First-principles data

CsCl-type RuSi [Pm-3m], Na substituting for Si, 1 in 16 by MS-PBEl (remark: doubtful) => average DOS within approximately ±0.4 eV of the Fermi level 0.221 states/eV per atom
InTi4MgN2 [P-6m2, #187], fluorine substituting for nitrogen, 1 in 8 by HSE06 => average DOS within approximately ±0.4 eV of the Fermi level 0.378 states/eV per atom
Al2GaLa5 [I4/mcm, #140], zinc substituting for aluminum, 1 in 8 by PBEsol => average DOS within approximately ±0.4 eV of the Fermi level 1.090 states/eV per atom
Ta3Zr2Ge4 [P21/c, #14] by HSEsol => average DOS within approximately ±0.4 eV of the Fermi level 0.294 states/eV per atom